{"formula": "Mn2Fe2Ni", "sg": "I4mm", "case": "-0.5% uniaxial strain along [001]", "xc": "DFT-PBEsol", "remark": "doubtful; without LO-TO splitting", "highest optical phonon frequency at Γ [cm⁻¹]": 316}
{"formula": "cubic PbIrZrLi", "sg": "#216", "xc": "DFT-PBEsol", "hole effective mass (harmonic mean over directions) [mₑ]": 0.626, "GH [GPa]": 62.65, "polycrystalline Young's modulus (Hill) [GPa]": 163.5, "C11 [GPa]": 192.8, "C12 [GPa]": 113.5}